Computed values

- Hf4AlC2 (space group Cmcm), (001) surface: r²SCAN E_ads(H) from r2SCAN -1.49 eV
- Nd3Te2 (space group Pnma): r²SCAN E_ads(H) from r2SCAN -1.208 eV, CO adsorption energy (r2SCAN) -3.17 eV, r2SCAN adsorption energy of H relative to that of CO 1.96 eV